formula	case	functional	remark	chlorine 2p3/2 ionisation energy referred to the adsorbate-free surface's vacuum level after calibration against a single measured line [eV]
α-cristobalite SiO2(101) with 4.9 single silanols per nm²	Cl atom (in ClH3MoO3; bonded to Mo) of the adsorbed product of the step O-MoCl2(OH)2* + H2O → O-MoCl(OH)3* + HCl (earlier: MoCl5 binds at O-H and loses Cl as HCl, then H2O replaces the grafted group's Cl with OH, releasing HCl (twice)), coverage 0.61 per nm²	HSE06 ΔSCF on r2SCAN+rVV10 geometries	its lab check passed, but had no case like this; the product may have lower forms	204.09